Compound, Case, Functional, Remark, Result
N2O* → NO* + N* on Ir(111) at a MeCp precoverage of 1.9 nm⁻², lateral cell area: 1.61 nm², RPBE//rev-vdW-DF2, "the barrier may be too high, as the path starts above the reactants' lowest state; the reactant is unbound in this method, so this means little", activation energy from the adsorbed reactant 0.45 eV
SiH4* → SiH3* + H* on Mo(321) precovered with 10.8 F/nm², lateral cell area: 1.11 nm², optB88-vdW//rev-vdW-DF2, "the same calculation in rev-vdW-DF2 missed its lab check on clean surfaces' barriers; the layer rearranges into a higher form than its reference, and a lower one may exist; an adsorbed state may be short-lived; it may split as it lands; the saddle has no imaginary mode on a rigid slab", activation energy from the adsorbed reactant 0.14 eV
the reaction RhCl(CO)2* → RhCl(CO)* + CO* on Rh(111) precovered with 15.9 Zn per nm², 1.01 nm² cell, optB88-vdW//rev-vdW-DF2, the same calculation in rev-vdW-DF2 missed its lab check on clean surfaces' barriers; it may split as it lands, activation energy from the adsorbed reactant 0.94 eV
elementary step H2O* → OH* + H* over Ru(10-15) in the presence of 1.8 adsorbed PhEt molecules per nm², "1.69 nm² cell, PhEt: ethylbenzene", rev-vdW-DF2, this method missed its lab check on clean surfaces' barriers, activation energy from the adsorbed reactant 0.66 eV; reverse activation energy relative to the separately adsorbed products 1.54 eV
the reaction AlCl3* → AlCl2* + Cl* on Al-terminated RuAl(100) precovered with 2.5 Me-amd per nm², "1.61 nm² cell, Me-amd: N,N'-dimethylacetamidinate", r2SCAN+rVV10//rev-vdW-DF2, "the same calculation in rev-vdW-DF2 missed its lab check on clean surfaces' barriers; the layer rearranges into a higher form than its reference, and a lower one may exist; the barrier may be too high, as the path starts above the reactants' lowest state; the saddle has no imaginary mode on a rigid slab", activation energy from the adsorbed reactant 0.59 eV
the reaction Al(CH3CH(CH2)CH3)2I* → Al(CH3CH(CH2)CH3)2* + I* on Al/Cu-terminated η2-CuAl(001) (axes b < c < a), -, r2SCAN+rVV10//rev-vdW-DF2, the same calculation in rev-vdW-DF2 missed its lab check, activation energy from the adsorbed reactant 0.36 eV; ETS relative to the gas-phase reactant -1.79 eV